DFT results

| compound | symmetry | case | theory | net spin moment [μB per atom] |
|---|---|---|---|---|
| Nb6Co7 mu phase | - | - | r2SCAN | 0.80 |
| monoclinic Cd4Mn6TeS3Se6 | Pm | spins alternating (010) planes | PBEsol | 0.00 |